Calculated properties

4H-ZnS, P63mc before relaxation / HSEsol / calculated smallest direct gap 3.387 eV; vs experimental value: band gap 3.85 eV (4H)
TaSi5C6 (Pm) / BLYP (remark: doubtful: it includes the strain energy of another functional's geometry) / heat of formation -0.1 eV/atom
Ga2PSb (P-4m2, no. 115), +1% (001) biaxial strain / PBE+D3(BJ) / volume 25 A^3/atom
InGa5Se4S2 (Cm, no. 8), +2.4% (100) biaxial strain / PBE+D3 / electron effective mass 0.12 m0
Rb2SeCl3I3 (R3m, no. 160), at 4 GPa / PBE+D3(BJ) / harmonic mean of the directional hole effective masses 0.797 m0
RbNbSe3 (Amm2, no. 38) / SevenNet-l3i5 (machine-learned potential) / minimum optical phonon frequency ω_min at the Γ point (imaginary modes negative) 40.11 cm-1
PbGe (I-4m2, no. 119) / r2SCAN / volume 26 A^3/atom
Mg5MnSe2Te4 (Cm, no. 8) / PBE / mean distance between the magnesium site and the 4 closest atoms 2.752 Å
NaBrF (I4/mmm, no. 139) / SevenNet-l3i5 (machine-learned potential) / volume 20 A^3/atom
RuCo7 (Cmm2, no. 35) / PET-OMat-S (machine-learned potential) / heat of formation 0.1 eV/atom
MnBi2Te4, free-standing 2D crystal, in-plane ε_xx = ε_yy = +6% / PBE / IP 5.0 eV
IrPtNi2Si4 (Pm), +2% biaxial strain in the (100) plane / PBE / longest Ir–X distance (X = first-shell neighbor) 2.933 Å / out-of-plane strain normal to (100) -1.648 %
YRh2Si2 (I4/mmm, no. 139), at 2 GPa / r2SCAN / volume 16 A^3/atom
BiRuO3 (R3c) / LAK (remark: doubtful: it relaxed to a cell whose proportions differ from the given one's by over 8%) / density of electronic states g(E) within roughly 0.2 eV on either side of the Fermi level 0.689 states/eV per atom
Rb2N2O3Se2S (Pm, no. 6) / PBEsol / volume 24 A^3/atom
Pb2HfSnO6 (P4/mmm, no. 123), at 10 GPa / PBE / calculated smallest direct gap 2.526 eV